DFT results

amorphous HfO₂ surface bearing 6.7 OH groups per nm², reaction O-H* + HfCp(NMe2)3 → O-Hf(C5H5)(NMe2)2* + HNMe2 (HfCp(NMe2)3 = (cyclopentadienyl)tris(dimethylamido)hafnium) at a full inhibitor layer of trimethoxy(phenyl)silane (bound by SiPh(OMe)3 + H* → SiC8H11O2* + CH4O; 2.5 per nm²), less one molecule per cell,, 1.19 nm² cell, gas at 10 Pa by transition-state theory on ωB97M-V//r2SCAN+rVV10 (remark: not checked against measurements; a surface atom is drawn up, over an unknown barrier; an unconfirmed saddle; one patch of a glass that a learned potential made; the reference layer relaxed to a lower form; the top may be a constrained point on the way into the layer; with estimated vibrations) -> k_B T² d ln k/dT for the reaction from the adsorbed state at 250 °C 1.35 eV, log10 of the forward rate constant from the adsorbed state (s⁻¹) at 250 °C -2.3, log10(k_rev/s⁻¹) at 250 °C 6.4, log10 of the fraction of impinging molecules that react at 250 °C -10.4
amorphous Al₂O₃ surface bearing 7.2 OH groups per nm², reaction O-H* + MoO2Cl2 → O-MoO2Cl* + HCl at a full inhibitor layer of butylsilane (bound by SiH3(nBu) + H* → SiC4H11* + H2; 2.7 per nm²), less one molecule per cell,, 1.11 nm² cell, gas at 10 Pa by transition-state theory on HSE06-D3(BJ)//r2SCAN+rVV10 (remark: not checked against measurements; a higher saddle may lie on the way; an unconfirmed saddle; one patch of a glass that a learned potential made; the slab has a lower form; with estimated vibrations) -> k_B T² d ln k/dT for the reaction from the adsorbed state at 400 °C 0.50 eV, log10 of the forward rate constant from the adsorbed state (s⁻¹) at 400 °C 9.5, log10(k_rev/s⁻¹) at 400 °C 11.9, log10 of the fraction of impinging molecules that react at 400 °C -1.9
Cu2O(100) with 5.6 bridging OH per nm² (a model of copper's native oxide), carrying the product of Mo(C6H6)2 → C12H11Mo* + H* (by C-H scission), reaction Mo(C6H6)(C6H5)* + H2 → Mo(C6H5)(H2)* + C6H6 (with the co-reactant's H-H bond parted), 1.43 nm² cell, gas at 10 Pa by transition-state theory on rev-vdW-DF2//r2SCAN+rVV10 (remark: not checked against measurements; a higher saddle may lie on the way; a lower path may exist; an approximate top, which may be no true saddle; an unconfirmed saddle; the precursor's own reaction is doubtful; with estimated vibrations) -> k_B T² d ln k/dT for the reaction from the adsorbed state at 250 °C 1.45 eV, log10 of the forward rate constant from the adsorbed state (s⁻¹) at 250 °C -1.8, log10 of the fraction of impinging molecules that react at 250 °C -14.9
Si0.5Ge0.5(100), with OH on each dimer's Si and H on its Ge, on alternate sides of the row, reaction O-H* + MoO2Cl2 → O-MoO2Cl* + HCl, 1.22 nm² cell, gas at 10 Pa by transition-state theory on HSE06-D3(BJ)//r2SCAN+rVV10 (remark: r2SCAN+rVV10 missed its lab check on sticking probabilities; a lower, reacted state exists; one random arrangement of the alloy) -> k_B T² d ln k/dT for the reaction from the adsorbed state at 250 °C 0.58 eV, log10 of the forward rate constant from the adsorbed state (s⁻¹) at 250 °C 7.1, log10(k_rev/s⁻¹) at 250 °C 9.4, log10 of the fraction of impinging molecules that react at 250 °C -1.4
amorphous SiO2 with 4.1 OH per nm², reaction O-H* + Si(nBu)(OH)3 → O-Si(nBu)(OH)2* + H2O (Si(nBu)(OH)3 = butyltrihydroxysilane), 1.45 nm² cell, gas at 10 Pa by transition-state theory on ωB97M-V//r2SCAN+rVV10 (remark: r2SCAN+rVV10 missed its lab check on sticking probabilities; one patch of a glass that a learned potential made; the slab has a lower form; with estimated vibrations) -> k_B T² d ln k/dT for the reaction from the adsorbed state at 250 °C 1.23 eV, log10(k_rev/s⁻¹) at 250 °C -2.7, log10 of the fraction of impinging molecules that react at 250 °C -7.7
pristine Cu(111), reaction [C6H6O3P]* + HfCl4 → Cl* + [C6H6O3P]HfCl3* at a full inhibitor layer of phenylphosphonic acid (bound by PhPO3H2 → PC6H6O3* + ½ H2; 4.7 per nm²), 1.48 nm² cell, gas at 10 Pa by transition-state theory on rev-vdW-DF2//r2SCAN+rVV10 (remark: not checked against measurements; a higher saddle may lie on the way; from a constrained structure, not a true saddle; includes a rearrangement of the surface; with estimated vibrations) -> k_B T² d ln k/dT for the reaction from the adsorbed state at 250 °C 1.32 eV, log10 of the forward rate constant from the adsorbed state (s⁻¹) at 250 °C 0.1, log10(k_rev/s⁻¹) at 250 °C 9.0, log₁₀ of the forward reaction rate per surface site (s⁻¹) at 250 °C, back reaction ignored -10.3
hydroxylated rutile SnO₂(110) surface, terminal OH density 4.7 nm⁻² and bridging OH density 4.7 nm⁻², reaction O-H* + RuO4 → O-RuO3(OH)*, 1.29 nm² cell, gas at 10 Pa by transition-state theory on rev-vdW-DF2//r2SCAN+rVV10 (remark: this method missed its lab check on sticking probabilities; sensitive to the slab's thickness) -> k_B T² d ln k/dT for the reaction from the adsorbed state at 250 °C 1.06 eV, log10 of the forward rate constant from the adsorbed state (s⁻¹) at 250 °C 0.8, log₁₀ of the forward reaction rate per surface site (s⁻¹) at 250 °C, back reaction ignored -8.1
amorphous Si3N4 with 4.3 NH2 and 4.3 NH per nm², reaction N-H* + Mn(EtCp)2 → N-Mn(EtCp)* + EtCpH (Mn(EtCp)2 = bis(ethylcyclopentadienyl)manganese), 1.16 nm² cell, gas at 10 Pa by transition-state theory on rev-vdW-DF2//r2SCAN+rVV10 (remark: this method missed its lab check on sticking probabilities; crowded by its periodic images; includes a change of spin, on which the methods differ by about 1 eV; its edge-sharing tetrahedra may be unusually reactive; one patch of a glass that a learned potential made; the slab has a lower form) -> k_B T² d ln k/dT for the reaction from the adsorbed state at 250 °C 1.58 eV
amorphous Ta2O5 with 4.7 OH per nm², reaction O-H* + MoCl5 → O-MoCl4* + HCl at a full inhibitor layer of ethanol (bound by EtOH + OH* → C2H5O* + H2O; 4.7 per nm²), less one molecule per cell,, 1.27 nm² cell, gas at 10 Pa by transition-state theory on rev-vdW-DF2//r2SCAN+rVV10 (remark: not checked against measurements; a surface atom is drawn up, over an unknown barrier; from a constrained structure, not a true saddle; one patch of a glass that a learned potential made; the inhibitors move aside, over an unknown barrier; the slab has a lower form; the top may be a constrained point on the way into the layer; with estimated vibrations) -> k_B T² d ln k/dT for the reaction from the adsorbed state at 400 °C 0.96 eV, log10(k_rev/s⁻¹) at 400 °C 5.6, log10 of the fraction of impinging molecules that react at 400 °C -3.7
pristine W(110), reaction Mo(NMe2)4 → C8H23MoN4* + H* (by C-H scission; Mo(NMe2)4 = tetrakis(dimethylamido)molybdenum) at a full inhibitor layer of butanethiol (bound by BuSH → C4H9S* + ½ H2; 6.1 per nm²), less one molecule per cell,, 1.48 nm² cell, gas at 10 Pa by transition-state theory on rev-vdW-DF2//r2SCAN+rVV10 (remark: not checked against measurements; from a constrained structure, not a true saddle; the reference layer relaxed to a lower form; with estimated vibrations) -> k_B T² d ln k/dT for the reaction from the adsorbed state at 250 °C 4.36 eV, log10 of the forward rate constant from the adsorbed state (s⁻¹) at 250 °C -33.4, log10 of the fraction of impinging molecules that react at 250 °C -48.3
bare TiN(100), reaction MoCl5 → MoCl4* + Cl* at a full inhibitor layer of benzoic acid (bound by PhCOOH → C7H5O2* + ½ H2; 5.6 per nm²), less one molecule per cell,, 1.78 nm² cell, gas at 10 Pa by transition-state theory on rev-vdW-DF2//r2SCAN+rVV10 (remark: not checked against measurements; each molecule is taken to wait as the bound ion; from a constrained structure, not a true saddle; the adsorbed precursor is ionized, so this holds only at about one per cell; the top may be a constrained point on the way into the layer; with estimated vibrations) -> k_B T² d ln k/dT for the reaction from the adsorbed state at 400 °C 3.38 eV, log10 of the forward rate constant from the adsorbed state (s⁻¹) at 400 °C -14.1
amorphous WO3 with 4.1 OH per nm² (a model of tungsten's native oxide), carrying the product of O-H* + Ru(acac)2(CO)2 → O-Ru(acac)(CO)2* + Hacac, reaction Ru(acac)(CO)2* + H2 → RuH(CO)2* + Hacac, 1.46 nm² cell, gas at 10 Pa by transition-state theory on rev-vdW-DF2//r2SCAN+rVV10 (remark: not checked against measurements; a lower path may exist; one patch of a glass that a learned potential made; the precursor's own reaction is doubtful) -> k_B T² d ln k/dT for the reaction from the adsorbed state at 250 °C 1.44 eV, log10 of the forward rate constant from the adsorbed state (s⁻¹) at 250 °C -3.2, log10(k_rev/s⁻¹) at 250 °C 2.1, log10 of the fraction of impinging molecules that react at 250 °C -16.9
pristine Mo(110), reaction Mo(CO)6 → Mo(CO)6* (between the inhibitors) at a full inhibitor layer of iodoethane (bound by EtI → C2H5* + I*; 2.6 per nm²), 1.54 nm² cell, gas at 10 Pa by transition-state theory on optB88-vdW//r2SCAN+rVV10 (remark: not checked against measurements; from a constrained structure, not a true saddle; the inhibitors move aside, over an unknown barrier; the top is only an upper limit; the top may be a constrained point on the way into the layer; with estimated vibrations) -> k_B T² d ln k/dT for the reaction from the adsorbed state at 250 °C 0.46 eV, log10 of the forward rate constant from the adsorbed state (s⁻¹) at 250 °C 9.1, log10(k_rev/s⁻¹) at 250 °C -5.6, log10 of the fraction of impinging molecules that react at 250 °C -4.3
wurtzite-type CoO(0001) surface with a bridging OH coverage of 5.7 nm⁻² (model of the native oxide of Co), reaction O-H* + Hf(NMe2)4 → O-Hf(NMe2)3* + HNMe2 (Hf(NMe2)4 = tetrakis(dimethylamido)hafnium) at a full inhibitor layer of 3-hexyne (bound by hexyne + H* → C6H11*; 2.8 per nm²), less one molecule per cell,, 1.40 nm² cell, gas at 10 Pa by transition-state theory on HSE06-D3(BJ)//r2SCAN+rVV10 (remark: not checked against measurements; from a constrained structure, not a true saddle; the top may be a constrained point on the way into the layer; with estimated vibrations) -> k_B T² d ln k/dT for the reaction from the adsorbed state at 250 °C 0.75 eV, log10 of the forward rate constant from the adsorbed state (s⁻¹) at 250 °C 4.9, log10(k_rev/s⁻¹) at 250 °C 3.6, log10 of the fraction of impinging molecules that react at 250 °C -6.2
4H-SiC(0001) with 1 ML of OH (one atop each surface Si), reaction O-H* + RuCp2 → O-Ru(C5H5)* + CpH (RuCp2 = bis(cyclopentadienyl)ruthenium), 0.98 nm² cell, gas at 10 Pa by transition-state theory on HSE06-D3(BJ)//r2SCAN+rVV10 (remark: r2SCAN+rVV10 missed its lab check on sticking probabilities; a lower path may exist; on the hexagonally stacked one of this polytype's two terraces) -> k_B T² d ln k/dT for the reaction from the adsorbed state at 250 °C 3.03 eV, log10 of the forward rate constant from the adsorbed state (s⁻¹) at 250 °C -16.8, log10(k_rev/s⁻¹) at 250 °C -1.4, log10 of the fraction of impinging molecules that react at 250 °C -28.4
pristine Ru(0001), reaction Ru(tmm)(CO)3 → Ru(tmm)(CO)3* (between the inhibitors; Ru(tmm)(CO)3 = tricarbonyl(trimethylenemethane)ruthenium) at a full inhibitor layer of acetone (bound by acetone → C3H5O* + ½ H2; 4.4 per nm²), less one molecule per cell,, 1.57 nm² cell, gas at 10 Pa by transition-state theory on r2SCAN+rVV10 (remark: not checked against measurements; a lower path may exist; from a constrained structure, not a true saddle; the inhibitors move aside, over an unknown barrier; the top may be a constrained point on the way into the layer; with estimated vibrations) -> k_B T² d ln k/dT for the reaction from the adsorbed state at 250 °C 0.56 eV, log10 of the frequency factor for reaction of the adsorbed molecule in s⁻¹ at 250 °C 12.8, log10 of the forward rate constant from the adsorbed state (s⁻¹) at 250 °C 7.4, log10(k_rev/s⁻¹) at 250 °C -13.6, log10 of the fraction of impinging molecules that react at 250 °C -4.7
hydroxylated wurtzite ZnO(0001), with 5.6 bridging OH per nm², reaction O-H* + Hf(NMe2)4 → O-Hf(NMe2)3* + HNMe2 (Hf(NMe2)4 = tetrakis(dimethylamido)hafnium) at a full inhibitor layer of (dimethylamino)trimethylsilane (bound by SiMe3(NMe2) + H* → SiC3H9* + C2H7N; 2.8 per nm²), less one molecule per cell,, 1.44 nm² cell, gas at 10 Pa by transition-state theory on optB88-vdW//r2SCAN+rVV10 (remark: not checked against measurements; other bonds change too; the polar slab has an unscreened field; with estimated vibrations) -> k_B T² d ln k/dT for the reaction from the adsorbed state at 250 °C 0.62 eV, log10 of the forward rate constant from the adsorbed state (s⁻¹) at 250 °C 7.1, log10(k_rev/s⁻¹) at 250 °C 9.1, log10 of the fraction of impinging molecules that react at 250 °C -0.7
bare Rh(111), reaction Hf(NMe2)4 → C8H23HfN4* + H* (by C-H scission; Hf(NMe2)4 = tetrakis(dimethylamido)hafnium) at a full inhibitor layer of (dimethylamino)trimethylsilane (bound by SiMe3(NMe2) → SiC5H14N* + ½ H2; 2.0 per nm²), less one molecule per cell,, 0.99 nm² cell, gas at 10 Pa by transition-state theory on r2SCAN+rVV10 (remark: not checked against measurements; r2SCAN+rVV10's magnetism here may be an artefact; with estimated vibrations) -> k_B T² d ln k/dT for the reaction from the adsorbed state at 250 °C 0.27 eV, log10 of the frequency factor for reaction of the adsorbed molecule in s⁻¹ at 250 °C 8.5, log10 of the forward rate constant from the adsorbed state (s⁻¹) at 250 °C 5.8, log10(k_rev/s⁻¹) at 250 °C 5.9, log10 of the fraction of impinging molecules that react at 250 °C -2.2
amorphous TiO₂ surface bearing 4.1 OH groups per nm², reaction O-[C3H9Si]* + TiCl4 → O-TiCl3* + [C3H9Si]Cl at a full inhibitor layer of (dimethylamino)trimethylsilane (bound by SiMe3(NMe2) + H* → SiC3H9* + C2H7N; 3.4 per nm²), 1.46 nm² cell, gas at 10 Pa by transition-state theory on HSE06-D3(BJ)//r2SCAN+rVV10 (remark: not checked against measurements; one patch of a glass that a learned potential made; with estimated vibrations) -> k_B T² d ln k/dT for the reaction from the adsorbed state at 250 °C 1.45 eV, log10 of the forward rate constant from the adsorbed state (s⁻¹) at 250 °C -0.9, log10(k_rev/s⁻¹) at 250 °C 0.4, log10 of the fraction of impinging molecules that react at 250 °C -7.1
bare Co(0001), reaction C2H3O2* + H2O → AcOH + OH* at a full inhibitor layer of acetic acid (bound by AcOH → C2H3O2* + ½ H2; 6.8 per nm²), 1.47 nm² cell, gas at 10 Pa by transition-state theory on rev-vdW-DF2//r2SCAN+rVV10 (remark: r2SCAN+rVV10 missed its lab check on layers' densities and losses; an upper limit; from a constrained structure, not a true saddle; with estimated vibrations) -> k_B T² d ln k/dT for the reaction from the adsorbed state at 250 °C 0.57 eV, log10 of the forward rate constant from the adsorbed state (s⁻¹) at 250 °C 9.7, log10 of the fraction of impinging molecules that react at 250 °C -2.6
disordered RuO₂ on Ru(0001) with an OH density of 3.8 nm⁻² (ruthenium native-oxide model), reaction Ru(tmm)(CO)3 → Ru(tmm)(CO)2* + CO (Ru(tmm)(CO)3 = tricarbonyl(trimethylenemethane)ruthenium) at a full inhibitor layer of pyridine (bound by pyridine → pyridine*; 1.9 per nm²), 1.57 nm² cell, gas at 10 Pa by transition-state theory on rev-vdW-DF2//r2SCAN+rVV10 (remark: not checked against measurements; from a constrained structure, not a true saddle; its electronic state is in doubt; one patch of a glass that a learned potential made; the reference layer relaxed to a lower form; the true top may be higher; with estimated vibrations) -> k_B T² d ln k/dT for the reaction from the adsorbed state at 250 °C 1.66 eV, log10 of the forward rate constant from the adsorbed state (s⁻¹) at 250 °C -3.2, log10 of the fraction of impinging molecules that react at 250 °C -13.1
hydroxylated monoclinic ZrO2(-111), with 4.5 bridging OH per nm², carrying the product of O-H* + Ru(dmpd)2 → O-Ru(dmpd)* + Hdmpd, reaction Ru(dmpd)* + H2 → RuH(dmpd)* + H* (with that H on an atom that held the fragment), 1.33 nm² cell, gas at 10 Pa by transition-state theory on optB88-vdW//r2SCAN+rVV10 (remark: not checked against measurements; includes a rearrangement of the surface; the precursor's own reaction is doubtful) -> k_B T² d ln k/dT for the reaction from the adsorbed state at 250 °C 0.74 eV, log10 of the forward rate constant from the adsorbed state (s⁻¹) at 250 °C 6.6, log₁₀ of the forward reaction rate per surface site (s⁻¹) at 250 °C, back reaction ignored -2.3
pristine Pt(111), reaction [C4H10O3P]* + Ru(tmm)(CO)3 → [C4H10O3P]Ru(tmm)(CO)2* + CO (Ru(tmm)(CO)3 = tricarbonyl(trimethylenemethane)ruthenium) at a full inhibitor layer of butylphosphonic acid (bound by BuPO3H2 → PC4H10O3* + ½ H2; 4.8 per nm²), 1.67 nm² cell, gas at 10 Pa by transition-state theory on r2SCAN+rVV10 (remark: not checked against measurements; an unconfirmed saddle; with estimated vibrations) -> k_B T² d ln k/dT for the reaction from the adsorbed state at 250 °C 1.60 eV, log10 of the frequency factor for reaction of the adsorbed molecule in s⁻¹ at 250 °C 11.8, log10 of the forward rate constant from the adsorbed state (s⁻¹) at 250 °C -3.7, log10(k_rev/s⁻¹) at 250 °C 10.7, log10 of the fraction of impinging molecules that react at 250 °C -18.8
pristine Ir(111), reaction Hf(NMe2)4 → C8H23HfN4* + H* (by C-H scission; Hf(NMe2)4 = tetrakis(dimethylamido)hafnium) at a full inhibitor layer of (dimethylamino)trimethylsilane (bound by SiMe3(NMe2) → SiC5H14N* + ½ H2; 1.9 per nm²), less one molecule per cell,, 1.59 nm² cell, gas at 10 Pa by transition-state theory on optB88-vdW//r2SCAN+rVV10 (remark: not checked against measurements; with estimated vibrations) -> k_B T² d ln k/dT for the reaction from the adsorbed state at 250 °C 0.91 eV, log10 of the forward rate constant from the adsorbed state (s⁻¹) at 250 °C 4.3, log10(k_rev/s⁻¹) at 250 °C 7.4, log10 of the fraction of impinging molecules that react at 250 °C 0.0